ZrICl4 in C2 / optB86b-vdW / theoretical VBM–CBM gap: 0.3 eV